Simulation summary

orthorhombic Al2AsGaIn2P4 (space group Imm2, orthorhombic)
functional: DFT-LDA
remark: doubtful: it includes the strain energy of another functional's geometry
energy of mixing from In2Al3P4As and In2Ga3P4As in the Imm2 structure: -2.613 meV/atom